Task: estimate the r²SCAN result for an O atom (bonded to 2 In, 1 Ga and 1 Zn; 3.25 Å from the defect) at an O vacancy holding one H (charge +1; as H on metal; the missing O was bonded to 1 Ga and 3 Zn; nearest metals Zn at 1.8 Å, Zn at 1.9 Å, Zn at 2.6 Å, Ga at 3.0 Å and In at 3.4 Å) in InGaZnO4 with an amorphous structure (remark: not checked against measurements; a learned potential made the glass; without the cell's charged background, about 0.2 eV higher per unit of positive charge; with the core hole its sign may differ).
Answer: initial-state O 1s binding-energy shift (relative to its element's mean in the defect-free film) 0.54 eV and initial-state O 1s binding-energy shift (relative to the same atom without the defect) 0.03 eV

Task: estimate the detailed balance with unit sticking on r2SCAN+rVV10//rev-vdW-DF2 result for SiI3CH3 on Cu(111) (remark: the same calculation in rev-vdW-DF2 missed its lab check on binding energies).
Answer: log10 of the desorption rate constant in s⁻¹ (200 °C) 5.3, log10 of the desorption rate constant in s⁻¹ (300 °C) 7.2 and log10 of the desorption rate constant in s⁻¹ (400 °C) 8.5

Q: What does rev-vdW-DF2 give for the band of the symmetric B-Cl stretch of Cl bonded to B (mixed with the motion of the slab's own bonds; Si-B stretch of B bonded to two Cl and Si; one mode per cell) at the reacting site after the step Si-H* + BCl3 → Si-BCl2* + HCl on Si(100)-(2×1)-H phase with all dimers doubly occupied as H–Si–Si–H (1.2 nm² supercell) (remark: not checked against measurements; the product may have lower forms; less sure, as it couples to atoms that were held)?
A: The infrared intensity (per cell, field normal to the surface) is 2.9 km/mol.

Q: What does rev-vdW-DF2 give for the reaction Rh(acac)(cod)(g) + 63/2 O3(g) → Rh(s) + 11 CO2(g) + 2 CO(g) + 63/2 O2(g) + 19/2 H2O(g) (acac: acetylacetonate, cod: 1,5-cyclooctadiene) (remark: this method missed its lab check, putting depositions too far uphill)?
A: The electronic reaction energy is -103.97 eV, the reaction free energy with each gas at 1 bar (200 °C) is -118.91 eV, the reaction free energy with each gas at 1 bar (300 °C) is -122.09 eV and the reaction free energy with each gas at 1 bar (400 °C) is -125.19 eV.

Task: estimate the transition-state theory on ωB97M-V//r2SCAN+rVV10 result for MoO2Cl2 adsorbed on a full inhibitor layer of ethanol (bound by EtOH + OH* → C2H5O* + H2O; 4.7 per nm²), less one molecule per cell, on amorphous Ta2O5 with 4.7 OH per nm² (1.27 nm² cell) (remark: not checked against measurements; one patch of a glass that a learned potential made; the slab has a lower form; with estimated vibrations).
Answer: Arrhenius activation energy of molecular desorption (400 °C) 1.14 eV, log10 of the rate constant of molecular desorption in s⁻¹ (250 °C) 7.8, log10 of the rate constant of molecular desorption in s⁻¹ (400 °C) 10.3 and log10 of the rate constant of molecular desorption in s⁻¹ (550 °C) 11.8

Task: estimate the GGA-PBEsol result for randomly placed interstitial O atoms in TiSi2 [Fddd] (2.9 per 100 lattice sites) (remark: the interstitials may not be on their most stable site).
Answer: root-mean-square displacement of the atoms from their lattice sites 0.13 Å, largest principal strain against the perfect crystal at equal volume (in any cell, uncertain by up to 2 points) 0.5 % and mean number of Si neighbors of an interstitial 2

Q: What does rev-vdW-DF2//r2SCAN+rVV10 give for bis(ethylcyclopentadienyl)ruthenium adsorbed on a full inhibitor layer of methanethiol (bound by MeSH → CH3S* + ½ H2; 6.2 per nm²) on clean (100) surface of TiN (1.78 nm² surface unit cell) (remark: not checked against measurements)?
A: The molecular adsorption energy (negative if bound) is -0.68 eV.

Task: estimate the B2GP-PLYP-D3(BJ)//ωB97X-D3(BJ) result for the gas-phase dissociative electron attachment e⁻ + SiMe2(OEt)2 → SiMe(OEt)2 + CH3⁻ (remark: not checked against measurements).
Answer: thermochemical threshold energy at 0 K 4.02 eV

Q: What does r²SCAN give for a Ge–vacancy defect pair (Ge_Si–V_C) in 4H-silicon carbide (4H polytype, charge +2, on the C site with 4 Si at 1.89 Å and the Si site with 4 C at 1.89 to 1.90 Å, atom: Si with 3 C at 1.85 Å, 2.0 Å from the defect) (remark: the vacancy's electrons may be shared out unevenly)?
A: The Bader charge of Si (ground state) is 2.31 e and the change in the Bader charge of Si (from the perfect crystal) is -0.45 e.

Q: What does PBEsol ΔSCF on r2SCAN+rVV10 geometries give for an N atom (in C8H25MoN4; bonded to H, 2 C and Mo) of reacted Mo(NMe2)4 (turned into C8H25MoN4 (with H from the slab, on O)) on amorphous SiO2 with 4.1 OH groups/nm² (coverage 0.69 × 10¹⁴ cm⁻²) (remark: its lab check passed, but had no case like this; one small patch, and a learned potential made the glass; the surface is metastable, as it has a lower form; other products may be lower)?
A: The core-level N 1s binding energy (from the vacuum level of the adsorbate-free surface, calibrated to one measured line) is 404.94 eV.

Q: What does TASK give for near-interface H interstitial in Si4O5N2/Si(001) (5.5 Å into the Si from interface 1, bonded to 2 Si at charge +1, bonded to 1 Si at charge -1) (remark: one site in one model; a metastable level in HSE06; the same calculation in HSE06 missed its lab check)?
A: The transition level above valence band of Si (+1/0) is 0.66 eV.

Task: estimate the GGA-PBEsol result for layered hexagonal (held flat) GaN (clamped to the wurtzite phase's (0001) plane at +2% biaxial strain) (remark: not checked against measurements).
Answer: lattice constant a 3.246 Å and lattice constant c 4.877 Å

Q: What does GGA-PBEsol give for Si vacancy in Rh2Si [Pnma] (remark: the same calculation in r2SCAN missed its lab check on diffusion in compounds; a lower path may exist)?
A: The migration barrier (along b) is 2.89 eV, the activation energy of diffusion, formation plus migration (along b, stoichiometric crystal at 300 °C) is 4.61 eV, the migration barrier (along c) is 3.21 eV and the activation energy of diffusion, formation plus migration (along c, stoichiometric crystal at 300 °C) is 4.93 eV.

Q: What does rev-vdW-DF2 give for N* on EtCp-precovered Ru(0001) (1.9 EtCp/nm²) (1.59 nm² surface supercell) (remark: this method missed its lab check on clean surfaces; the clean surface's cell may differ in width)?
A: The change in adsorption energy from the clean surface (positive if weaker) is 0.08 eV.

Q: What does scalar-relativistic MP2 give for an isolated pair of neutral Cl and Fe atoms (lowest electronic state found, relative to the separate atoms) (remark: not checked against measurements)?
A: The interaction energy (0.2 Å apart) is 8444.6 eV, the interaction energy (0.25 Å apart) is 5311.8 eV, the interaction energy (0.3 Å apart) is 3474.4 eV, the interaction energy (0.35 Å apart) is 2350.3 eV, the interaction energy (0.4 Å apart) is 1631.8 eV and the interaction energy (0.45 Å apart) is 1167.4 eV.

Q: What does scalar-relativistic Hartree-Fock give for an isolated neutral Sc–Ni atom pair (lowest state found, impact parameter b = 0, vs. Ecm) (remark: not checked against measurements)?
A: The distance of closest approach (at 10 eV) is 1.498 Å, the distance of closest approach (at 30 eV) is 1.177 Å, the distance of closest approach (at 100 eV) is 0.912 Å, the distance of closest approach (at 300 eV) is 0.699 Å, the distance of closest approach (at 1000 eV) is 0.511 Å and the distance of closest approach (at 3000 eV) is 0.3444 Å.

Task: estimate the harmonic transition-state theory on optB88-vdW//rev-vdW-DF2 result for C2H2(ads) → 2 CH(ads) on W(110) (remark: the same calculation in rev-vdW-DF2 missed its lab check on barriers).
Answer: log10 of the forward rate constant in s⁻¹ (200 °C) 2.4, log10 of the forward rate constant in s⁻¹ (300 °C) 4.3, log10 of the forward rate constant in s⁻¹ (400 °C) 5.7, log10 of the backward rate constant in s⁻¹ (300 °C, per site at unit coverages) 1.3 and log10 of the reaction probability per collision from the gas (300 °C) 0.0

Task: estimate the r2SCAN+rVV10 result for a surface Mo atom (bonded to 10 Mo, and to O of the adsorbate; 0.1 Å above the adsorbate-free surface's top heavy atom) beside intact adsorbed NO on bare (110)-oriented molybdenum surface (coverage 0.89 × 10¹⁴ cm⁻²).
Answer: shortest bond length Mo-Mo 2.64 Å, longest bond length Mo-Mo 3.18 Å and bond length Mo-O (to the adsorbate) 2.24 Å

Q: What does transition-state theory on r2SCAN+rVV10 give for the reaction N-H* + Si2Cl6 → N-Si(SiCl3)Cl2* + HCl (first ligand exchange; SiCl3 = trichlorosilyl) on β-Si3N4(0001) with 6.0 NH2 and 6.0 NH per nm² (1.50 nm² cell) (remark: this method missed its lab check on barriers)?
A: The log10 of the rate constant of crossing the barrier in s⁻¹ (from the adsorbed state, 300 °C) is 8.6 and the log10 of the rate constant of crossing the barrier in s⁻¹ (from the adsorbed state, 400 °C) is 9.2.

Q: What does HSE06 + Boltzmann transport with a constant mean free path give for SrHg [Pm-3m] (cell and coordinates from the r²SCAN meta-GGA) (remark: the same calculation in r2SCAN missed its lab check)?
A: The apparent carrier density from the size of the mean Hall coefficient at 295 K is 10.8 ×10²² cm⁻³ and the Hall mobility at 295 K per nm of mean free path is 0.427 cm²/(V s).

Q: What does r2SCAN+rVV10 give for the reaction Si-C + H2O → Si-OH + H-C of one molecule with one Si-C bond in hybrid organosilica glass (SiCOH) with CH2 substituted for one in four bridging oxygens (simulation cell Si32C16O48H32) (1.84 Å bond selected for a low-energy activated complex, first shell of 2 O and 2 C for the attacked Si, 2 H and 2 Si for the leaving C, Si–C–neighbor angles 105°, 113°, 122°) (remark: this method missed its lab check on reaction energies; the glass is a bond-switching model)?
A: The free energy of reaction (each gas at 1 bar, 25 °C) is -0.05 eV, the free energy of reaction (each gas at 1 bar, 400 °C) is 0.57 eV and the free energy of reaction (each gas at 1 bar, 900 °C) is 1.36 eV.

Q: What does GGA-PBEsol give for migration of the Ti interstitial in HfO2 (hafnium oxide) [Pca21] (path: the lowest for long-range travel along one line, charge +2) (remark: depends on the cell's size; a change of spin could lower the barrier; the supercell may bias an open shell's anisotropy; not checked against measurements)?
A: The lowest principal value of the saddle's elastic dipole less the ground state's orientation average (positive if it expands the crystal) is -15.9 eV, the middle principal value of the saddle's elastic dipole less the ground state's orientation average (positive if it expands the crystal) is -3.1 eV and the highest principal value of the saddle's elastic dipole less the ground state's orientation average (positive if it expands the crystal) is 13.6 eV.

Task: estimate the HSE06 + Boltzmann transport with a constant relaxation time result for BiReO4 [Cmcm] (relaxed using the r2SCAN functional, a the shortest axis and b the longest) (remark: the same calculation in r2SCAN missed its lab check on Hall coefficients for a constant mean free path; the mean Hall coefficient's sign depends on the scattering that is assumed; so anisotropic that a polycrystal's value can lie far from the mean; numerically unsure, as it hardly conducts in one direction).
Answer: ordinary weak-field Hall coefficient at 295 K (negative if electron-like) (field along a) 1.59 ×10⁻¹⁰ m³/C, ordinary weak-field Hall coefficient at 295 K (negative if electron-like) (field along b) 0.297 ×10⁻¹⁰ m³/C, ordinary weak-field Hall coefficient at 295 K (negative if electron-like) (field along c) -0.532 ×10⁻¹⁰ m³/C and ordinary weak-field Hall coefficient at 295 K (negative if electron-like) (averaged over directions) 0.451 ×10⁻¹⁰ m³/C

Q: What does scalar-relativistic r2SCAN give for an isolated neutral Fe–Sn atom pair (lowest-energy state found, separate α and β spatial orbitals)?
A: The expectation value of S² (1.3 Å apart) is 0.17, the expectation value of S² (1.4 Å apart) is 2.28, the expectation value of S² (1.5 Å apart) is 2.29, the expectation value of S² (1.6 Å apart) is 2.37, the expectation value of S² (1.8 Å apart) is 2.58 and the expectation value of S² (2 Å apart) is 2.91.